PET-OMAD-S (machine-learned potential) run on KAuO2 (potassium aurate(III)) in Cmcm, (001) plane strained biaxially by -1.5% finished: energy difference ΔE with respect to the unstrained lattice = 1.727 meV atom⁻¹, average of the two in-plane principal stresses (tension taken as positive) = -1.007 GPa
HISS run on HfTi3C4 in Cmmm, on the lattice of NbTi3C4 finished: DOS near E_F (about ±0.2 eV) = 0.083 states/eV per atom
DFT (r2SCAN) run on Mg3VO4 in P2/c, (100) plane strained biaxially by -3.6% (remark: without LO-TO splitting) finished: highest phonon wavenumber at q = 0 (without LO–TO splitting) = 634 1/cm
DFT (r2SCAN) run on Ba2IrNiO6 in I4/mmm, fixed Sr2IrNiO6 cell finished: net spin moment = 0.5 μ_B/atom
r2SCAN+rVV10 run on Li2TaBiO6 in R3 finished: electron band mass = 0.70 mₑ
DFT-PBEsol run on V4Fe5CoAl2 in I4/mmm finished: calculated density = 7.246 g/cm^3, ⟨d_NN⟩ = 2.425 Å, unit cell dimension a = 4.009 Å, lattice parameter c = 17.00 Å, average bond length from Fe to its 14 closest atoms = 2.618 Å, average bond length from Co to its 14 closest atoms = 2.615 Å
hybrid DFT (HSE06) run on Pb3Hf2SnO9 in P3m1 finished: formation enthalpy = -2.2 eV atom⁻¹
MACE-MPA-0 (machine-learned potential) run on Rb2AuInBr4 in P2/m (remark: without LO-TO splitting) finished: highest phonon wavenumber at q = 0 (without LO–TO splitting) = 218 1/cm